Computed values

| formula | symmetry | case | theory | mean density of states in a window of roughly ±0.4 eV centred on EF [states/eV per atom] |
|---|---|---|---|---|
| BiSc4Te3 | I4/mmm | substitutional Mn impurity at the Bi site, 1/4 substitution | DFT-HSE06 | 0.385 |